Sc2IrPt (P4/mmm), (110) surface, 4.5 Å film by HSE (remark: doubtful: it includes the strain energy of another functional's geometry) => surface energy 1.53 J m⁻²
Y3RuGa3Ge2 (P-62m, no. 189), (10-10) facet, 17.9 Å film by WC (remark: doubtful: it includes the strain energy of another functional's geometry) => surface energy 1.36 J m⁻²
Pb3Sn2Se2Te3 (C2/m, no. 12), (110) facet, 8.3 Å film by LDA (remark: doubtful: it includes the strain energy of another functional's geometry) => surface energy 0.51 J m⁻²
IrNiSi (P4/nmm, no. 129), (100) facet, 12.2 Å film by LDA (remark: doubtful: it includes the strain energy of another functional's geometry) => surface energy 2.49 J m⁻²
BaRh2In (P63/mmc), (10-10) surface, 12.0 Å film by GGA-PBEsol => surface energy 1.32 J m⁻²
elemental tantalum (Ta) (P6_3/mmc, no. 194), (0001) facet, 13.7 Å film by PET-OMat-S (machine-learned potential) => surface energy 2.98 J m⁻² [measured: Ta (Im-3m): mean surface energy = 2.5 J/m² (solid-vapor, at the melting point)]
CdZn2SeTe2 (I-4m2, no. 119), (100) facet, 4.3 Å film by GGA-PBEsol => surface energy 0.26 J m⁻²
CdSn4Te5 (I4/mmm, no. 139), (110) facet, 9.4 Å film by PET-OMat-S (machine-learned potential) => surface energy 0.16 J m⁻²
Sc5GeTe4 (I4/m, no. 87), (100) facet, 9.1 Å film by PET-OMat-S (machine-learned potential) => surface energy 0.67 J m⁻²
CoPt2Cu4 (Immm), (100) surface, 4.0 Å film by r2SCAN+rVV10 (remark: doubtful: it includes the strain energy of another functional's geometry) => surface energy 2.28 J m⁻²
MgAl2B6 (P6/mmm, no. 191), (10-10) facet, 13.6 Å film by HSE (remark: doubtful: it includes the strain energy of another functional's geometry) => surface energy 2.97 J m⁻²
CrMn2Ni (Fm-3m, no. 225), (110) facet, 8.0 Å film by r²SCAN => surface energy 1.75 J m⁻²
Mg2ZrRh (I4/mmm), (100) surface, 8.6 Å film by GGA-PBEsol => surface energy 1.31 J m⁻²
Co3PtNi3 (P6_3/m, no. 176), (0001) facet, 8.2 Å film by r²SCAN => surface energy 2.03 J m⁻²
ScNbSi (I4/mmm, no. 139), (100) facet, 7.7 Å film by GGA-PBEsol => surface energy 2.09 J m⁻²
RaCoN3 (C2/m, no. 12), (010) facet, 8.9 Å film by r²SCAN => surface energy 0.46 J m⁻²